## tetragonal CoFe4 (space group #87), (121) face
r2SCAN results
surface energy σ: 2.63 J m⁻²

## orthorhombic Zn2MgO3 (space group #36)
HSE06 results
magnetic moment: 0.00 μB/atom

## tetragonal Ta2Ca3O8 (space group #88), beryllium at an interstitial site
r2SCAN, against HSE06's band edges results
E_C − E_D: 1.03 eV
acceptor level above the VBM: 4.98 eV
trap depth of the deepest defect level, relative to the nearest band edge: 1.03 eV

## monoclinic Y8Si7O28N (space group #8)
r2SCAN0 results
remark: the magnetic order is undecided
maximum local magnetic moment: 0.35 μ_B
magnetic polarization J: 0.02 T

## orthorhombic Zr2S3 (space group #70)
r2SCAN results
volume: 20.5 Å3/atom

## monoclinic Ni2Sb3Te (space group #6)
r2SCAN results
formation energy from the elements: -0.20 eV atom⁻¹

## RbNbSBr4 (space group C2), (100) surface
band alignment (HSE06, as a correction to r2SCAN+rVV10) results
HSE06 barrier height min(Φ_e, Φ_h) from TiO2 (rutile): -0.80 eV
hole barrier height from rutile TiO2 (HSE06): -0.80 eV
CBO with respect to rutile TiO2 (HSE06, lowest-energy surface): -0.01 eV

## rhombohedral LaRb2IO6 (space group #166)
G0W0 with the Bethe-Salpeter equation (from r2SCAN) results
lowest direct excitonic transition energy from G₀W₀ and the Bethe–Salpeter equation: 3.96 eV

## tetragonal ordered Mg0.25Cd0.5Zn0.25Se (space group #82), gold at the magnesium position
r2SCAN+rVV10, against HSE06's band edges results
acceptor level above the VBM: 1.24 eV
trap depth of the deepest defect level, relative to the nearest band edge: 0.99 eV

## Ag7Zn16InB8O32 (space group I-42m)
r2SCANh results
magnetic moment: 0.00 μB/atom

## Sc2Se (space group Pnma)
r2SCAN results
remark: the magnetic order is undecided
maximum local magnetic moment: 0.09 μ_B
magnetic polarization J: 0.05 T
magnitude of the spin polarisation P at the Fermi energy: 13 %
magnetic energy difference ΔE = E_other − E_FM (lowest-energy other order): 0.0 meV per magnetic atom

## orthorhombic AlZn3Ti4 (space group #47)
r2SCAN results
crystallographic density D_x: 5.53 g/cc
formation energy with respect to competing phases: -1 meV atom⁻¹
cohesive energy E_c: 3.65 eV atom⁻¹
density of states at the Fermi level: 0.46 per eV per atom

## C6H5N3 (space group P21/m)
r2SCAN results
G: 3 GPa
E: 7 GPa

## orthorhombic SmCsSiS4 (space group #19), (001) face
r2SCAN+rVV10 results
remark: 4f levels left out
ionization potential (IP): 4.07 eV

## cubic calcium indate (space group #227)
HSEsol results
magnetic moment: 0.00 μB/atom

## fergusonite lanthanum niobate
r2SCAN results
low-frequency dielectric constant: 23.9
measured: static permittivity 19.3 (ceramic, at microwave frequency)

## Be2Si2SbP3 (space group C2)
DD-RSH-CAM with spin-orbit coupling results
theoretical DD-RSH-CAM E_g(min. direct) − E_g(fundamental): 0.06 eV

## orthorhombic BeHg2Te3 (space group #36)
HSE06 results
theoretical band gap E_g: 1.21 eV

## Hf3PN (space group Cmcm), (023) surface
r2SCAN results
work function: 4.00 eV

## tetragonal In4GeTe4 (space group #82)
r2SCAN+rVV10 results
crystallographic density D_x: 5.63 g/cc
formation energy with respect to competing phases: 20 meV atom⁻¹
cohesive energy E_c: 3.11 eV atom⁻¹

## monoclinic Zn3Sb2O8 (space group #15), (010) face
r2SCAN results
surface energy σ: 1.02 J m⁻²

## AlIr2O6 (space group P321)
r2SCAN results
theoretical band gap E_g: 0.00 eV

## Ba8SrCa7Mo8F56 (space group P1)
r2SCAN+U results
crystallographic density D_x: 4.51 g/cc
formation energy with respect to competing phases: 28 meV atom⁻¹

## orthorhombic CaSr11Ba24O36 (space group #25)
r2SCAN0 results
formation energy from the elements: -2.80 eV atom⁻¹

## cubic Ti8CN7 (space group #225), dilute solid solution of zirconium
r2SCAN results
E_sol(Zr): -1.80 eV
solution energy of Zr referenced to its chemical potential at saturation: 0.46 eV
change in supercell volume due to one Zr atom: 5.8 Å3

## Ti8ON (space group P4/mmm)
r2SCAN results
volume: 14.2 Å3/atom

## BaSr4Au2O8 (space group I4/mmm), temperature: 300, carriers: electrons, doping: 19
r2SCAN results
longitudinal elastic constant supplied to AMSET: 151 GPa

## triclinic VZn3Hg8Se12 (space group #1)
r2SCAN+rVV10 results
formation energy from the elements: -0.40 eV atom⁻¹

## monoclinic NbMnLaCaO6 (space group #7)
r2SCAN+U results
crystallographic density D_x: 5.48 g/cc
formation energy with respect to competing phases: -14 meV atom⁻¹

## tetragonal SnIn2MgAs4 (space group #121), nickel at the tin position
r2SCAN+rVV10, against HSE06's band edges results
E_C − E_D: 0.68 eV
acceptor level above the VBM: 0.24 eV
trap depth of the deepest defect level, relative to the nearest band edge: 0.24 eV
peak emission energy E_em of the defect: 0.57 eV
classical energy barrier to non-radiative capture at the defect: 0.74 eV

## cubic GaCo3 (space group #225)
r2SCAN results
maximum local magnetic moment: 2.12 μ_B
magnetic polarization J: 1.28 T
magnitude of the spin polarisation P at the Fermi energy: 61 %
magnetic energy difference ΔE = E_other − E_FM (lowest-energy other order): 74 meV per magnetic atom

## monoclinic Fe2Ba3O6 (space group #14)
HSE06 results
theoretical band gap E_g: 4.46 eV